Relaxed structures from a DFT study of P on Ga's site at the As core of the 30° Shockley partial in GaAs (F-43m)

They can include metastable forms and reference structures, such as a clean host or a free molecule. Learned potentials proposed many of the starting structures, and made any amorphous part.

The defect in the dipole's cell (As288Ga287P, charge -2), relaxed in r2SCAN:
576
Lattice="21.4436 -19.6645 0.9696 20.3312 19.6645 -0.8532 0 0 16.0337" pbc="T T T"
As 12.493 9.41 -0.386
Ga 14.826 10.213 -0.252
Ga 28.719 10.237 -0.272
As 17.162 6.103 -0.21
As 24.142 6.125 -0.158
Ga 19.485 6.925 -0.165
Ga 26.448 6.943 -0.205
As 19.482 9.385 -0.174
As 26.423 9.394 -0.203
Ga 21.802 10.21 -0.16
As 14.86 12.676 -0.217
As 21.824 12.668 -0.122
Ga 17.193 13.486 -0.139
Ga 24.14 13.499 -0.141
As 17.264 15.942 -0.05
As 24.196 15.954 -0.067
Ga 19.599 16.775 -0.022
Ga 15.1 0.356 0.086
As 17.563 -3.699 0.229
Ga 26.858 -2.852 0.228
As 12.91 -0.694 0.256
As 31.645 -3.577 0.386
Ga 12.988 -3.091 0.418
Ga 10.698 -6.217 0.545
Ga 31.625 -6.059 0.48
As 8.385 -6.997 0.623
As 10.676 -3.804 0.583
Ga 6.18 -2.859 0.736
As 6.377 -0.399 0.803
Ga 34.004 -2.805 0.855
Ga 4.083 0.417 0.941
As 41.232 -0.426 1.09
Ga 38.944 0.409 1.156
As 4.246 2.878 1.186
Ga 6.598 3.687 1.238
As 34.165 -0.364 1.277
As 6.643 6.15 1.335
Ga 34.488 3.744 1.506
As 34.526 6.184 1.541
Ga 8.992 6.923 1.496
As 11.365 2.726 1.553
Ga 11.327 10.255 1.591
As 32.187 2.995 1.674
Ga 13.675 3.602 1.745
As 13.661 6.085 1.681
Ga 29.902 6.996 1.676
As 29.888 9.431 1.704
Ga 27.669 3.681 1.846
As 20.663 6.117 1.847
As 27.614 6.135 1.789
Ga 15.984 6.917 1.779
Ga 22.976 6.935 1.846
As 15.991 9.384 1.765
As 22.957 9.389 1.84
Ga 18.316 10.203 1.826
Ga 25.268 10.21 1.811
As 30.041 -0.402 1.949
As 18.397 2.844 1.877
As 25.371 2.859 1.902
Ga 20.71 3.663 1.9
As 18.345 12.663 1.867
As 25.272 12.659 1.85
Ga 20.668 13.488 1.89
As 23.212 -0.418 2.043
Ga 25.51 0.407 2.002
As 20.73 15.945 1.973
Ga 23.054 16.784 1.957
As 16.283 -0.439 2.107
Ga 11.512 0.272 2.071
Ga 18.565 0.395 2.056
As 18.735 -16.792 2.208
Ga 21.05 -15.963 2.169
As 21.111 -13.506 2.248
Ga 23.433 -12.686 2.248
As 21.042 -3.687 2.196
Ga 16.41 -2.89 2.239
Ga 23.351 -2.868 2.188
Ga 16.5 -12.678 2.318
As 23.452 -10.227 2.282
Ga 18.812 -9.411 2.297
Ga 25.777 -9.41 2.316
As 18.791 -6.96 2.287
As 25.767 -6.951 2.297
Ga 21.1 -6.139 2.259
As 28.05 -3.669 2.275
Ga 30.373 -2.815 2.311
As 30.449 -10.255 2.449
As 16.505 -10.231 2.351
Ga 14.18 -6.224 2.41
Ga 28.092 -6.125 2.363
As 14.156 -3.798 2.412
Ga 32.17 0.655 2.373
Ga 11.877 -9.452 2.475
As 11.87 -7.022 2.517
As 32.795 -6.93 2.518
Ga 7.245 -6.177 2.647
Ga 9.559 -2.889 2.62
Ga 35.138 -6.151 2.745
As 7.269 -3.741 2.715
As 35.196 -3.692 2.836
Ga 37.555 -2.893 2.931
As 2.885 -0.415 2.932
Ga 7.51 0.376 2.868
Ga 0.591 0.414 3.004
As 37.794 -0.439 3.141
Ga 35.511 0.364 3.242
As 7.753 2.831 3.242
As 9.64 -0.581 3.334
As 35.616 2.852 3.46
Ga 10.145 3.542 3.501
As 10.156 6.048 3.532
Ga 33.378 6.983 3.568
As 12.489 9.396 3.62
Ga 31.079 3.846 3.689
As 31.046 6.259 3.684
Ga 12.478 6.911 3.656
Ga 28.733 10.221 3.732
As 14.911 2.82 3.803
As 28.834 2.864 3.838
As 17.175 6.115 3.802
As 24.147 6.123 3.847
Ga 19.494 6.931 3.844
Ga 26.454 6.947 3.8
As 19.483 9.388 3.834
As 26.427 9.395 3.803
Ga 14.82 10.211 3.756
Ga 21.8 10.208 3.848
As 14.849 12.678 3.792
As 21.897 2.852 3.917
Ga 17.221 3.657 3.866
Ga 24.2 3.67 3.899
As 21.816 12.664 3.886
Ga 17.183 13.485 3.873
Ga 24.13 13.49 3.866
As 24.177 15.945 3.944
As 26.621 -0.413 4.049
Ga 22.047 0.401 4.037
Ga 28.908 0.385 3.973
As 17.243 15.942 3.968
Ga 19.575 16.775 3.989
As 19.757 -0.422 4.064
Ga 15.113 0.372 4.104
As 22.193 -16.787 4.163
Ga 17.58 -15.97 4.23
Ga 24.526 -15.96 4.165
As 24.59 -13.5 4.25
As 17.584 -3.7 4.243
As 24.528 -3.686 4.215
Ga 19.878 -2.872 4.195
Ga 26.843 -2.855 4.242
As 12.843 -0.462 4.167
As 17.641 -13.512 4.304
Ga 19.952 -12.688 4.261
Ga 26.925 -12.684 4.301
As 19.967 -10.231 4.296
As 26.951 -10.218 4.331
Ga 22.282 -9.41 4.283
As 22.266 -6.955 4.271
Ga 17.636 -6.151 4.3
Ga 24.584 -6.139 4.285
Ga 15.358 -9.44 4.382
Ga 29.287 -9.404 4.427
As 15.346 -7.004 4.397
As 29.298 -6.926 4.389
As 31.661 -3.577 4.389
Ga 12.958 -2.902 4.37
As 13.05 -10.251 4.453
Ga 10.72 -6.224 4.548
Ga 31.63 -6.062 4.483
As 8.399 -7.005 4.625
As 10.696 -3.801 4.574
Ga 6.158 -2.878 4.742
Ga 34.044 -2.845 4.847
As 6.275 -0.412 4.859
Ga 32.256 0.65 4.857
Ga 4.007 0.421 4.975
As 41.176 -0.424 5.107
Ga 38.884 0.407 5.19
As 4.23 2.881 5.196
Ga 6.589 3.684 5.235
As 34.38 -0.431 5.273
As 6.637 6.148 5.343
Ga 34.51 3.747 5.486
Ga 8.987 6.92 5.498
As 11.367 2.755 5.627
As 32.225 2.974 5.638
As 34.536 6.185 5.551
Ga 11.324 10.254 5.595
As 13.664 6.097 5.696
Ga 29.899 7.002 5.716
As 29.892 9.435 5.726
Ga 13.695 3.622 5.764
Ga 27.66 3.685 5.825
As 27.61 6.138 5.799
Ga 15.992 6.923 5.789
As 15.991 9.387 5.772
As 22.958 9.387 5.848
Ga 18.317 10.201 5.835
Ga 25.268 10.202 5.817
As 30.239 -0.345 5.941
As 18.425 2.852 5.894
As 25.363 2.859 5.911
Ga 20.732 3.668 5.913
As 20.672 6.121 5.855
Ga 22.983 6.936 5.852
As 25.265 12.649 5.856
As 18.342 12.659 5.873
Ga 20.662 13.483 5.897
Ga 25.474 0.406 6.041
As 20.715 15.938 5.978
Ga 23.03 16.779 5.96
As 16.329 -0.43 6.099
As 23.186 -0.42 6.071
Ga 18.604 0.403 6.058
As 18.717 -16.793 6.218
Ga 21.034 -15.961 6.177
As 21.042 -3.688 6.214
Ga 16.42 -2.88 6.241
Ga 23.349 -2.869 6.202
Ga 11.645 0.337 6.185
As 21.103 -13.504 6.255
Ga 16.508 -12.68 6.33
Ga 23.424 -12.678 6.253
As 23.45 -10.22 6.287
Ga 18.816 -9.41 6.311
Ga 25.775 -9.399 6.321
As 18.794 -6.959 6.306
As 25.774 -6.938 6.301
Ga 21.102 -6.14 6.274
As 28.071 -3.643 6.274
Ga 30.401 -2.777 6.307
As 16.512 -10.235 6.375
Ga 14.174 -6.169 6.393
Ga 28.1 -6.102 6.358
As 14.136 -3.72 6.354
As 30.447 -10.258 6.452
Ga 11.891 -9.478 6.477
As 11.895 -7.055 6.501
As 32.791 -6.93 6.527
Ga 7.239 -6.202 6.644
Ga 9.559 -3.029 6.622
As 7.241 -3.765 6.721
Ga 35.132 -6.149 6.763
As 35.18 -3.689 6.871
As 2.819 -0.419 6.942
Ga 7.344 0.417 6.917
Ga 37.534 -2.88 6.953
Ga 0.55 0.419 7.005
As 9.53 -0.623 7.2
As 37.717 -0.42 7.194
Ga 35.42 0.441 7.33
As 7.745 2.848 7.254
As 35.6 2.899 7.483
As 10.143 6.083 7.546
Ga 10.144 3.587 7.551
Ga 33.378 6.976 7.583
As 12.49 9.407 7.627
Ga 31.081 3.728 7.676
As 31.068 6.178 7.684
Ga 12.476 6.927 7.668
Ga 28.727 10.229 7.74
As 14.931 2.846 7.816
As 28.806 2.888 7.837
As 17.185 6.128 7.812
Ga 26.451 6.941 7.812
As 19.486 9.393 7.844
As 26.427 9.391 7.812
Ga 14.825 10.212 7.765
As 14.857 12.675 7.799
Ga 28.995 0.445 7.908
As 21.903 2.853 7.934
Ga 17.241 3.673 7.876
Ga 24.206 3.673 7.912
As 24.145 6.125 7.86
Ga 19.504 6.938 7.852
Ga 21.803 10.209 7.856
As 21.812 12.664 7.894
Ga 17.189 13.485 7.88
Ga 24.125 13.484 7.872
As 24.153 15.937 7.945
As 26.694 -0.403 8.028
As 17.254 15.94 7.969
Ga 19.586 16.774 8.002
As 19.733 -0.417 8.096
Ga 15.189 0.406 8.084
Ga 22.027 0.401 8.065
As 22.179 -16.783 8.167
Ga 17.582 -15.968 8.248
Ga 24.507 -15.947 8.166
As 24.54 -3.679 8.223
Ga 19.87 -2.869 8.208
Ga 26.858 -2.85 8.244
As 12.936 -0.432 8.205
As 17.644 -13.513 8.318
As 24.579 -13.49 8.254
Ga 19.954 -12.688 8.273
Ga 26.913 -12.678 8.304
As 19.974 -10.231 8.307
As 26.946 -10.212 8.333
Ga 22.289 -9.41 8.294
As 22.275 -6.954 8.281
Ga 17.627 -6.143 8.312
Ga 24.593 -6.133 8.293
As 17.571 -3.691 8.258
Ga 15.343 -9.416 8.386
Ga 29.274 -9.374 8.413
As 15.323 -6.964 8.397
As 29.289 -6.905 8.386
As 31.646 -3.574 8.399
Ga 12.99 -2.893 8.36
As 13.041 -10.247 8.477
Ga 10.74 -6.3 8.52
Ga 31.625 -6.055 8.489
As 10.765 -3.893 8.525
As 8.399 -7.004 8.626
Ga 6.122 -2.889 8.742
Ga 34.006 -2.804 8.87
As 6.149 -0.416 8.871
Ga 3.91 0.443 8.977
As 41.208 -0.427 9.129
Ga 38.927 0.407 9.184
As 4.206 2.892 9.195
Ga 6.568 3.695 9.245
As 34.171 -0.363 9.295
As 6.626 6.163 9.343
Ga 34.491 3.743 9.53
Ga 8.954 7.01 9.473
As 11.382 2.858 9.647
As 34.529 6.183 9.571
Ga 11.326 10.272 9.599
As 32.188 2.996 9.693
As 13.677 6.133 9.703
Ga 29.906 7.001 9.694
As 29.892 9.439 9.723
As 9.564 -0.619 9.769
Ga 13.714 3.667 9.77
As 27.617 6.139 9.809
Ga 16.004 6.943 9.799
As 15.999 9.403 9.784
Ga 18.324 10.213 9.845
Ga 25.272 10.209 9.824
As 18.417 2.856 9.911
As 25.373 2.861 9.922
Ga 20.728 3.67 9.925
Ga 27.671 3.684 9.865
As 20.671 6.124 9.867
Ga 22.983 6.939 9.864
As 22.961 9.392 9.857
As 18.347 12.671 9.886
As 25.273 12.659 9.859
Ga 20.67 13.49 9.91
As 30.044 -0.401 9.965
Ga 25.514 0.408 10.024
As 20.726 15.946 9.995
Ga 23.048 16.781 9.981
As 16.267 -0.415 10.148
As 23.216 -0.417 10.068
Ga 11.709 0.45 10.146
Ga 18.563 0.407 10.091
As 18.728 -16.795 10.228
Ga 21.039 -15.96 10.189
As 21.046 -3.687 10.219
Ga 23.355 -2.868 10.209
As 21.108 -13.504 10.267
Ga 16.503 -12.679 10.337
Ga 23.428 -12.681 10.269
As 23.452 -10.224 10.3
Ga 18.817 -9.411 10.317
Ga 25.776 -9.404 10.331
As 18.796 -6.96 10.309
As 25.768 -6.947 10.312
Ga 21.105 -6.14 10.28
As 28.052 -3.667 10.29
Ga 16.407 -2.867 10.259
Ga 30.374 -2.814 10.327
As 16.509 -10.231 10.37
As 30.432 -10.194 10.438
Ga 14.158 -6.141 10.408
Ga 28.093 -6.122 10.375
As 14.112 -3.68 10.388
Ga 9.57 -2.995 10.447
Ga 32.174 0.656 10.391
Ga 11.883 -9.443 10.502
As 11.872 -7.006 10.542
As 32.795 -6.917 10.531
Ga 7.247 -6.19 10.646
As 7.264 -3.749 10.698
Ga 35.14 -6.144 10.762
Ga 7.502 0.431 10.754
As 35.196 -3.687 10.854
Ga 37.555 -2.891 10.955
As 2.846 -0.418 10.994
Ga 0.562 0.418 11.052
As 37.793 -0.439 11.173
As 7.78 2.868 11.219
Ga 35.511 0.363 11.268
As 35.618 2.85 11.482
Ga 10.111 3.785 11.517
As 10.122 6.227 11.493
Ga 33.376 6.998 11.593
As 12.496 9.436 11.634
Ga 31.081 3.851 11.707
As 31.047 6.265 11.703
Ga 12.48 6.964 11.67
Ga 28.737 10.236 11.748
As 14.898 2.862 11.834
As 17.178 6.126 11.822
Ga 26.457 6.955 11.818
As 26.432 9.406 11.82
Ga 14.829 10.232 11.776
As 14.856 12.694 11.811
As 21.901 2.854 11.942
As 28.836 2.867 11.856
Ga 17.222 3.668 11.89
Ga 24.204 3.673 11.92
As 24.151 6.128 11.867
Ga 19.498 6.938 11.863
As 19.49 9.395 11.852
Ga 21.808 10.216 11.865
As 21.83 12.673 11.902
Ga 17.19 13.493 11.894
Ga 24.147 13.5 11.882
Ga 28.912 0.386 11.991
As 17.251 15.948 11.99
As 24.212 15.957 11.952
Ga 19.584 16.777 12.016
As 19.749 -0.42 12.091
As 26.627 -0.415 12.068
Ga 15.055 0.422 12.128
Ga 22.044 0.403 12.06
As 22.186 -16.783 12.183
Ga 24.517 -15.953 12.187
As 24.533 -3.687 12.234
Ga 19.872 -2.872 12.212
Ga 17.581 -15.97 12.251
As 17.644 -13.513 12.322
As 24.587 -13.495 12.27
Ga 19.955 -12.689 12.283
Ga 26.921 -12.676 12.319
As 19.972 -10.233 12.315
As 26.95 -10.212 12.346
Ga 22.287 -9.412 12.304
As 22.271 -6.957 12.291
Ga 17.63 -6.146 12.314
Ga 24.589 -6.14 12.305
As 17.573 -3.696 12.259
Ga 26.849 -2.859 12.262
As 12.726 -0.404 12.308
Ga 15.35 -9.42 12.383
Ga 29.283 -9.387 12.443
As 15.33 -6.976 12.385
As 29.297 -6.915 12.406
As 31.661 -3.574 12.407
Ga 12.93 -2.875 12.405
As 13.044 -10.23 12.485
Ga 10.687 -6.144 12.533
Ga 31.631 -6.057 12.501
As 10.646 -3.681 12.531
As 8.393 -6.984 12.638
Ga 6.206 -2.874 12.753
As 6.443 -0.413 12.826
Ga 34.044 -2.843 12.866
Ga 32.255 0.651 12.875
Ga 4.122 0.418 12.953
As 41.18 -0.424 13.155
Ga 38.887 0.41 13.225
As 4.252 2.88 13.2
Ga 6.604 3.684 13.241
As 34.376 -0.431 13.294
As 6.648 6.152 13.348
As 11.24 2.802 13.442
Ga 34.51 3.749 13.504
Ga 8.985 6.964 13.522
As 34.536 6.187 13.567
Ga 11.328 10.267 13.618
As 32.225 2.975 13.655
Ga 13.561 3.634 13.74
As 13.649 6.111 13.703
Ga 29.899 7.013 13.733
As 29.886 9.449 13.746
Ga 27.662 3.689 13.842
As 27.612 6.144 13.817
Ga 15.978 6.926 13.804
As 15.993 9.392 13.789
Ga 25.276 10.221 13.836
As 18.41 2.849 13.915
As 25.366 2.86 13.93
Ga 20.722 3.667 13.934
As 20.669 6.122 13.874
Ga 22.983 6.941 13.87
As 22.965 9.396 13.865
Ga 18.32 10.206 13.853
As 18.353 12.665 13.891
As 25.287 12.674 13.874
Ga 20.677 13.49 13.915
As 30.24 -0.346 13.96
As 20.746 15.946 13.994
Ga 23.073 16.786 13.978
As 16.267 -0.433 14.114
As 23.191 -0.421 14.086
Ga 18.56 0.399 14.069
Ga 25.478 0.407 14.057
As 18.723 -16.791 14.24
Ga 21.041 -15.962 14.202
As 21.041 -3.69 14.227
Ga 23.348 -2.871 14.218
As 21.108 -13.505 14.277
Ga 16.507 -12.674 14.341
Ga 23.43 -12.681 14.279
As 23.455 -10.222 14.309
Ga 18.815 -9.411 14.325
Ga 25.781 -9.401 14.344
As 18.792 -6.96 14.317
As 25.777 -6.942 14.322
Ga 21.101 -6.142 14.289
As 28.075 -3.649 14.297
Ga 16.395 -2.885 14.254
Ga 30.402 -2.778 14.327
As 16.508 -10.228 14.376
Ga 14.16 -6.184 14.392
Ga 28.105 -6.11 14.386
As 14.114 -3.745 14.369
P 11.814 0.409 14.433
As 30.444 -10.227 14.476
Ga 11.867 -9.414 14.492
As 11.845 -6.969 14.521
As 32.793 -6.921 14.547
Ga 9.613 -2.869 14.629
Ga 7.263 -6.156 14.668
As 7.306 -3.71 14.742
Ga 35.135 -6.144 14.783
Ga 7.64 0.447 14.844
As 35.182 -3.685 14.89
As 2.927 -0.414 14.945
Ga 37.537 -2.879 14.972
Ga 0.628 0.416 15.019
As 9.834 -0.518 15.231
As 37.712 -0.419 15.217
As 7.769 2.883 15.259
Ga 35.417 0.442 15.35
As 35.602 2.899 15.499
Ga 10.165 3.594 15.467
As 10.154 6.084 15.549
Ga 33.371 6.988 15.589
Ga 31.08 3.729 15.692
As 31.066 6.18 15.698
Ga 12.476 6.931 15.683
As 14.848 2.802 15.791
Ga 28.995 0.444 15.925
As 21.898 2.85 15.949
As 28.806 2.888 15.853
Ga 17.173 3.638 15.88
Ga 24.202 3.673 15.928
As 26.694 -0.404 16.044
As 19.726 -0.422 16.093
Ga 22.019 0.398 16.071
As 22.206 -16.785 16.185
Ga 24.539 -15.963 16.189
As 24.54 -3.681 16.239
Ga 19.862 -2.873 16.217
Ga 17.583 -15.964 16.264
As 17.642 -13.507 16.332
As 24.596 -13.503 16.274
Ga 19.954 -12.687 16.291
Ga 26.931 -12.69 16.323
As 19.972 -10.23 16.322
Ga 22.288 -9.41 16.312
As 22.274 -6.954 16.297
Ga 17.62 -6.151 16.32
Ga 24.592 -6.136 16.311
As 26.953 -10.222 16.356
Ga 15.342 -9.426 16.392
As 15.319 -6.983 16.396
As 29.294 -6.921 16.419
As 13.031 -10.232 16.475
Ga 29.284 -9.394 16.459
